crystal  space group  method  result
LaMg8  I4/mmm, tetragonal  DFT-r2SCAN  closest Mg–Mg contact distance 3.04 Å; shortest La–Mg distance 3.29 Å
Rh5AgGa4  P4/mmm, tetragonal  DFT-r2SCAN  shortest Rh–Ga distance 2.50 Å; shortest Rh–Ag distance 2.83 Å